DFT results

1. BN (No. 216), carbon–vacancy defect pair (CN–VB), minimum-energy configuration at every charge state: DD-r2SCAN (remark: not checked against measurements) lowest principal value of the elastic dipole (positive if it expands the crystal) (charge -1, Fermi level at the valence band top) -3.1 eV, middle principal value of the elastic dipole (positive if it expands the crystal) (charge -1, Fermi level at the valence band top) 8.3 eV, highest principal value of the elastic dipole (positive if it expands the crystal) (charge -1, Fermi level at the valence band top) 15.5 eV
2. C54 TiSi2 (Fddd), P on Si's site next to a vacancy of Si, in the lowest form on its migration path: PBEsol (remark: a rival form or path lies close; not checked against measurements) lowest principal value of the elastic dipole (positive if it expands the crystal) -4.3 eV, middle principal value of the elastic dipole (positive if it expands the crystal) -3.0 eV, highest principal value of the elastic dipole (positive if it expands the crystal) -1.7 eV
3. sinoite (Si2N2O), fluorine–oxygen defect pair (FO–ON), minimum-energy configuration at every charge state: DD-r2SCAN (remark: not checked against measurements) lowest principal value of the elastic dipole (positive if it expands the crystal) (charge -2, Fermi level at the valence band top) -13.5 eV, middle principal value of the elastic dipole (positive if it expands the crystal) (charge -2, Fermi level at the valence band top) 11.9 eV, highest principal value of the elastic dipole (positive if it expands the crystal) (charge -2, Fermi level at the valence band top) 21.5 eV
4. rutile GeO2, arsenic interstitial (As_i), in the lowest-lying minimum on its diffusion path: HSE06 (remark: a rival form or path lies close; not checked against measurements) lowest principal value of the elastic dipole (positive if it expands the crystal) (charge +3, Fermi level at the valence band top) 29.2 eV, middle principal value of the elastic dipole (positive if it expands the crystal) (charge +3, Fermi level at the valence band top) 40.7 eV, highest principal value of the elastic dipole (positive if it expands the crystal) (charge +3, Fermi level at the valence band top) 42.8 eV
5. alpha-quartz SiO2, nitrogen–fluorine defect pair (N_O–F_i), minimum-energy configuration at every charge state: HSEsol (remark: the supercell may bias an open shell's anisotropy; not checked against measurements) lowest principal value of the elastic dipole (positive if it expands the crystal) (charge +1, Fermi level at the valence band top) 0.0 eV, middle principal value of the elastic dipole (positive if it expands the crystal) (charge +1, Fermi level at the valence band top) 1.9 eV, highest principal value of the elastic dipole (positive if it expands the crystal) (charge +1, Fermi level at the valence band top) 3.1 eV
6. rock-salt MgO, vacancy–hydrogen defect pair (v_Mg–H_i), minimum-energy configuration at every charge state: HSEsol (remark: the supercell may bias an open shell's anisotropy; not checked against measurements) lowest principal value of the elastic dipole (positive if it expands the crystal) (charge +1, Fermi level at the valence band top) 0.1 eV, middle principal value of the elastic dipole (positive if it expands the crystal) (charge +1, Fermi level at the valence band top) 3.3 eV, highest principal value of the elastic dipole (positive if it expands the crystal) (charge +1, Fermi level at the valence band top) 3.9 eV
7. HfO2 (No. 29), sulfur–vacancy defect pair (SO–VO), in the lowest-lying minimum on its diffusion path: HSE06 (remark: a rival form or path lies close; not checked against measurements) lowest principal value of the elastic dipole (positive if it expands the crystal) (charge +2, Fermi level at the valence band top) 10.5 eV, middle principal value of the elastic dipole (positive if it expands the crystal) (charge +2, Fermi level at the valence band top) 19.6 eV, highest principal value of the elastic dipole (positive if it expands the crystal) (charge +2, Fermi level at the valence band top) 24.5 eV
8. c-In2O3, fluorine–nitrogen defect pair (FO–NO), minimum-energy configuration at every charge state: HSE06 (remark: the pair may not be bound; not checked against measurements) lowest principal value of the elastic dipole (positive if it expands the crystal) (charge +2, Fermi level at the valence band top) 0.1 eV, middle principal value of the elastic dipole (positive if it expands the crystal) (charge +2, Fermi level at the valence band top) 4.8 eV, highest principal value of the elastic dipole (positive if it expands the crystal) (charge +2, Fermi level at the valence band top) 12.5 eV
9. rutile SnO2 (No. 136), silver dopant on a tin site (AgSn), minimum-energy configuration at every charge state: HSE06 (remark: not checked against measurements) lowest principal value of the elastic dipole (positive if it expands the crystal) (charge +1, Fermi level at the valence band top) -7.5 eV, middle principal value of the elastic dipole (positive if it expands the crystal) (charge +1, Fermi level at the valence band top) -3.5 eV, highest principal value of the elastic dipole (positive if it expands the crystal) (charge +1, Fermi level at the valence band top) -2.3 eV
10. rock-salt TiC (Fm-3m), interstitial F, in the lowest form on its migration path: PBEsol (remark: a rival form or path lies close; not checked against measurements) lowest principal value of the elastic dipole (positive if it expands the crystal) 11.3 eV, middle principal value of the elastic dipole (positive if it expands the crystal) 11.3 eV, highest principal value of the elastic dipole (positive if it expands the crystal) 29.0 eV
11. C (Fd-3m), As on C's site next to Mg on C's site, in its lowest form at each charge: r2SCAN lowest principal value of the elastic dipole (positive if it expands the crystal) (charge -1, Fermi level at the valence band top) 35.4 eV, middle principal value of the elastic dipole (positive if it expands the crystal) (charge -1, Fermi level at the valence band top) 67.5 eV, highest principal value of the elastic dipole (positive if it expands the crystal) (charge -1, Fermi level at the valence band top) 67.5 eV
12. alpha-Al2O3, missing aluminum atom (VAl), minimum-energy configuration at every charge state: DD-r2SCAN (remark: the supercell may bias an open shell's anisotropy; not checked against measurements) lowest principal value of the elastic dipole (positive if it expands the crystal) (charge -1, Fermi level at the valence band top) 5.1 eV, middle principal value of the elastic dipole (positive if it expands the crystal) (charge -1, Fermi level at the valence band top) 8.4 eV, highest principal value of the elastic dipole (positive if it expands the crystal) (charge -1, Fermi level at the valence band top) 10.8 eV